First-principles data

With r²SCAN+rVV10, we obtain for BaS3 (P21212) a Ba 5p electron count per atom (filled states) of 6.0, an occupied Ba 5p band centre relative to the VBM of -12.78 eV, a S 3p electron count per atom (filled states) of 4.6 and an occupied S 3p band centre relative to the VBM of -3.24 eV.
Calculations on HfTi2Al3 (Cmmm) with DFT (r2SCAN) yield an avg. Bader vol. (Hf) of 18.1 Å3, an avg. Bader vol. (Ti) of 12.9 Å3 and an avg. Bader vol. (Al) of 19.3 Å3.
Calculations on BaSr3Pd2O4F4 (P4mm) with hybrid DFT (HSE06) yield a calculated min. direct gap of 1.85 eV.
With DFT (r2SCAN), we obtain for CuAu5In2 (Pbam) an abs. cross section per particle volume (small sphere in water, 400–700 nm) of 20 μm²/μm³ and an abs. cross section per particle volume (small sphere in water, 700–1350 nm) of 2.6 μm²/μm³.
Calculations on MnP4O12 (P21/c) with r²SCAN+U yield a P–O nearest-neighbor distance of 1.45 angstrom and a Mn–O nearest-neighbor distance of 1.86 angstrom.
With DFT (r2SCAN), we obtain for Sc2CoAl4Ge2 (I4/mmm) an abs. cross section per particle volume (small sphere in water, 400–700 nm) of 11 μm²/μm³ and an abs. cross section per particle volume (small sphere in water, 700–1350 nm) of 5.5 μm²/μm³.
Calculations on Eu5Ge3 (I4/mcm) with DFT (r2SCAN) yield a heat of formation of -0.74 eV per atom.
Calculations on Sr2ScS3 (P-3m1) with DFT (r2SCAN) yield a plasma frequency ω_p of 2.86 eV, a Fermi-surface rms average of v_F of 4.81 ×10⁵ m/s, an electrical resistivity times electron MFP of 29.7 ×10⁻¹⁶ Ω m², a lowest Drude plasma frequency of 1.29 eV, a highest plasma frequency ω_p in any direction of 3.38 eV and a ρλ along the most favorable axis of 21.4 ×10⁻¹⁶ Ω m².
With DFT (r2SCAN), we obtain for Sr3Ca (Pmmm) an elastic tensor component C44 of 10.7 GPa, an elastic tensor component C55 of 3.6 GPa and an elastic tensor component C66 of 13.9 GPa.
With DFT (r2SCAN), we obtain for MgHfRh2Ga2 (P-3m1) an unsigned quadrupole coupling constant (QCC) of Ga of 51.9 MHz and a highest pure quadrupole resonance frequency of gallium of 26.0 MHz.
Calculations on Y3RhIr2In3 (P-62m) with DFT (r2SCAN) yield a Fermi-level density of states of 0.61 per eV per atom.
With DFT (r2SCAN), we obtain for ZrNiPtZn (I-4m2) a R(450 nm) of 52 %, a R(550 nm) of 52 %, a R(633 nm) of 55 % and a R(650 nm) of 55 %.
Calculations on La2Rh2Zn (C2/c) with DFT (r2SCAN) yield a Fermi-level density of states of 0.51 per eV per atom.
With DFT (r2SCAN), we obtain for LaPd6B (R-3m) an unscreened intraband plasma energy of 3.32 eV, an unscreened plasma energy (minimum over polarisation directions) of 2.82 eV, a ħω of the lowest plasmon of 8.88 eV, a negative of the ratio of the real to the imaginary part of the permittivity at 633 nm of 0.03, a solar energy absorption of an opaque layer of 46 % and a light transmittance τ_v of a 10 nm layer of 30 %.
Calculations on SrAt2·2H2O (C2/c) with DFT (r2SCAN) yield an O–H nearest-neighbor distance of 0.98 angstrom, a Sr–O nearest-neighbor distance of 2.71 angstrom and a H–At nearest-neighbor distance of 2.73 angstrom.
Calculations on KV(HPO3)2 (Cmc21) with r²SCAN+U yield a K 3p electron count per atom (filled states) of 6.0, an occupied K 3p band centre relative to the VBM of -13.00 eV, a V 3d electron count per atom (filled states) of 3.0, an occupied V 3d band centre relative to the VBM of -2.50 eV, a H 1s electron count per atom (filled states) of 1.0 and an occupied H 1s band centre relative to the VBM of -5.58 eV.